Calculations on La2CrMoO8 (No. 5) (+3% uniaxial deformation along [001], cell otherwise fixed) with SevenNet-0 (machine-learned potential) yield an E_strain of 4.992 meV/atom and a uniaxial stress σ (positive in tension) of 3.615 GPa.